Computed values

Co2NiPd11Sb2 (I4/mmm) / r2SCAN / density: 10.97 g/cc / mean nearest-neighbour distance: 2.694 Å / a-axis lattice constant: 5.599 Å / c-axis lattice parameter: 15.36 Å / mean Ni–neighbor distance (12 nearest neighbors): 2.701 Å / mean Pd–neighbor distance (12 nearest neighbors): 2.779 Å
Nb6PtAl (Pm-3, cubic), Si_Al, substituted fraction x = 1/4 / r2SCAN / a-axis lattice constant: 5.167 Å / mean dopant-site bond length (CN = 12): 2.828 Å / ΔV_atom/V_atom: -0.465 %
CdAlInO4 (Imma, orthorhombic) / r2SCAN / atomic volume: 12.1 A^3/atom
CoNi2Sn4 (R-3m, rhombohedral) / r2SCAN / a-axis lattice constant: 4.063 Å / c-axis lattice parameter: 26.66 Å
IrZn8, (100)-oriented film, thickness ≈ 8 Å, indexed as {110} in the underlying cubic cell, Ag substituted for the outermost Zn / PBEsol / DOS near E_F (about ±0.2 eV): 0.335 states/eV per atom
HfZrCN (I-4m2), P substituting for C, 1 in 8 / AM05 / DOS near E_F (about ±0.4 eV): 0.254 states/eV per atom
TaMoB, (001)-oriented film, roughly 8 angstroms thick, using the ordered phase's crystallographic axes, outermost molybdenum atoms replaced by nickel / r2SCAN / DOS near E_F (about ±0.2 eV): 0.799 states/eV per atom
Cu2HgGeTe4 (Pmn21, orthorhombic) / PBEsol / calculated VBM–CBM gap: 0.00 eV